We ran rSCAN on trigonal Fe3SiTi2 in P-3m1, No. 164 (remark: doubtful: it includes the strain energy of another functional's geometry) and found that its E_mix (ref. FeSi and FeTi, both Pm-3m) is -176.1 meV atom⁻¹.